Computed values

Crystal; Symmetry; System; Functional; Maximum PF/τ at room temperature [×10¹⁰ W/(m K² s)]; Maximum PF/τ at 600 K [×10¹⁰ W/(m K² s)]; Maximum PF/τ at 900 K [×10¹⁰ W/(m K² s)]
scandium tribromide; R-3, #148; holes in the valence band; HSE06 + spin-orbit coupling; 8.5; 20; 26